Simulation summary

Formula  Symmetry  Case  Functional  Remark  Surface energy γ [J m-2]
(001) TaNSe surface  #14  film thickness 11.2 Å  DFT (PBEsol)  -  1.35
Li4PH  I41/a  (001) surface, 15.1 Å film  DFT (PBEsol)  -  0.73
AuSn2  Pbca  (100) surface, 10.4 Å film  DFT (LDA)  doubtful: it includes the strain energy of another functional's geometry  0.82
(11$\bar{2}$0) LaYO$_3$ surface  #156  film thickness 7.6 Å  SevenNet-l3i5+D3(BJ) (machine-learned potential)  -  1.28